DFT results

Formula	Symmetry	Method	Real permittivity ε′ at 633 nm	Optical dielectric constant (imaginary part, 633 nm)
HfMoIr6	P4/mmm	r2SCAN meta-GGA	7.7	44
AlPrSi2	P-3m1	r2SCAN meta-GGA	5.1	24